DFT results

Within DFT-PBEsol, rhombohedral ordered Ga₀.₁₂₅Al₀.₈₇₅P [R3m, rhombohedral] (-1% biaxial strain in the (11-20) plane) is found to have an atomic volume of 20 Å³/atom.

Within SevenNet-0 (machine-learned potential), trigonal Ce₂LaO₃ [P3̄m1, trigonal] is found to have an atomic volume of 16 Å³/atom.

trigonal La₂YScO₆ [P3m1, trigonal] was studied in DFT-PBE, where its atomic volume equals 15 Å³/atom.

Within DFT-PBE, orthorhombic YReIr₂Si₂ [Cmmm, orthorhombic] is found to have an atomic volume of 17 Å³/atom.